Calculated properties

When the (B_Si–F_i) defect complex in zinc blende Si0.5Ge0.5 (an ordered alloy, charge -1, spin 1/2, about C3v symmetry, nucleus: Ge with 4 Si at 2.39 to 2.40 Å, 3.32 Å from the atom with the most spin, mean of 3 alike) is calculated with DFT-HSE06 (remark: this charge is never the stable one; probably depends on the cell's size), the atomic spin population (Voronoi partitioning) is 0.018 electrons, the s-projected spin magnetization within the atom's PAW sphere is 0.004 electrons, the p-projected spin magnetization within the atom's PAW sphere is -0.004 electrons and the integrated d spin density inside the atomic PAW sphere is 0.004 electrons. We ran r2SCAN on HSE06 geometries on a vacancy of Ge next to interstitial F in diamond-cubic Ge [Fd-3m] (at the measured lattice, charge 0, spin 1/2, about Cs symmetry, nucleus: Ge with 4 Ge at 2.45 Å, 4.0 Å from the atom with the most spin) (remark: sensitive to the k-mesh) and found that its atomic spin population (Voronoi partitioning) is 0.043 electrons.